DFT results

Q: What does r2SCAN give for the (010) surface of Sc3GaN4 in C2/m (6.2 Å film)?
A: The surface energy is 2.44 J m⁻².

Task: estimate the AM05 result for the (010) surface plane of La-Pd-Cu-Sn compound LaPdCuSn2 in P21/m, No. 11 (t_film = 8.9 Å).
Answer: density of states N(E) averaged over approximately EF ± 0.2 eV 0.651 states/eV per atom

Q: What does HSE06 give for CeNiB4 in I4/mmm (remark: doubtful: it includes the strain energy of another functional's geometry)?
A: The enthalpy of formation is -0.63 eV atom⁻¹.

Task: estimate the r2SCAN result for a Tl_Hg center in silver mercury gallium telluride (AgHg2GaTe4) in I-42m, No. 121 (on 1 of 8 sublattice sites).
Answer: lattice parameter a 6.490 Å, c-axis length 12.74 Å, ⟨dNN⟩ (dopant site, 4-fold coordination) 3.016 Å and relative variation of the volume per atom 1.530 %

Task: estimate the MACE-MPA-0+D3(BJ) (machine-learned potential) result for the (10-10) surface of InGaO2 in R-3m (5.2 Å film).
Answer: surface energy 1.14 J m⁻²

Task: estimate the SevenNet-0 (machine-learned potential) result for the Ni-Au-Sn compound NiAuSn3 in P21/c, No. 14.
Answer: atomic volume 21.4 Å3/atom

Q: What does PBEsol give for a Zn_Co center in cobalt iron silicide (Co2FeSi) in Fm-3m, No. 225 (on 1 of 16 sublattice sites)?
A: The density of states N(E) averaged over approximately EF ± 0.4 eV is 1.059 states/eV per atom, the spin polarization near the Fermi level is -65.54 %, the net μ_spin per cell is 40.41 μB and the largest atomic spin magnetic moment is 2.711 μB.

Q: What does HSE06 give for Ge substituting for Ga (site 2 of 2) in Ga2AlB2P5 in Cm (1 in 10)?
A: The substitutional energy is 1.89 eV.

Q: What does HISS give for the (110) surface of MgRh5Zn4 in P4/mmm (6.4 Å film)?
A: The density of states N(E) averaged over approximately EF ± 0.2 eV is 0.485 states/eV per atom.

Q: What does HSE06 give for the (100) surface plane of calcium platinum germanide (Ca2Pt2Ge) in Fdd2, No. 43 (t_film = 9.7 Å)?
A: The density of states N(E) averaged over approximately EF ± 0.2 eV is 0.437 states/eV per atom.

Task: estimate the TM result for Zr3FeSi3 in C2/m.
Answer: density of states N(E) averaged over approximately EF ± 0.4 eV 0.525 states/eV per atom

Q: What does PBEsol give for a Si_Al center (next to 1 As, 1 Ga and 2 P) in Ga5Al3P5As3 in P1, No. 1 (on 1 of 6 sublattice sites)?
A: The substitutional energy is 0.94 eV.